formula; symmetry; theory; formation energy [eV per atom]
orthorhombic BiOS; Cmce; optB86b-vdW; -0.89
rhombohedral zirconium titanium carbide (Zr3TiC4); R-3m; DFT (r2SCAN); -0.95
Ac4N3; R-3m; r2SCAN+D4; -1.18
tetragonal calcium bismuth arsenide (Ca8Bi5As); I-4; r2SCAN+rVV10; -1.07
cubic zirconium aluminum nitride (Zr3Al3N); Fd-3m; hybrid DFT (HSE06); -0.93
tetragonal intermetallic YZrBi; I4/mmm; DFT (PBEsol); -0.65
La4SiO2; I4/mmm; DFT (r2SCAN); -1.89
monoclinic Zn2TeS; Cm; DFT (r2SCAN); -0.72